Computed values

At the DFT-r2SCAN level, AlCu (R-3m) (remark: doubtful) shows an average Fermi velocity of 8.023 10⁵ m/s.
At the PET-OMat-S (machine-learned potential) level, BaMgTa2N4 (I-4m2) shows a volume per atom of 13.7 Å^3/atom.
At the HSE06@PBE level, SnSi2O6 (C2) shows a calculated lowest direct bandgap of 5.497 eV.
At the DFT-PBE level, nickeline (NiAs) (#194) (biaxial ε_∥ = -1%, (10-10) plane) shows a minimum optical phonon frequency ω_min at the Γ point (imaginary modes negative) of 116.1 cm⁻¹.
According to DFT-PBEsol, Al3P2As (#156) (strained +2.25% in shear between [11-20] and [1-100]) (remark: doubtful) has a conduction-band effective mass of 0.32 m_0.
At the optB88-vdW level, InGa2SbAs2 (P3m1) shows a minimum optical phonon frequency ω_min at the Γ point (imaginary modes negative) of 37.89 cm⁻¹.
According to HSE06@PBE, Ca3In2N4 (C2/c) has a calculated band-gap energy of 1.78 eV.
At the PET-OMAD-S (machine-learned potential) level, ordered Mg0.5Zn0.5O (#65) (biaxial ε_∥ = -0.8%, (001) plane) shows a minimum optical phonon frequency ω_min at the Γ point (imaginary modes negative) of 64.89 cm⁻¹.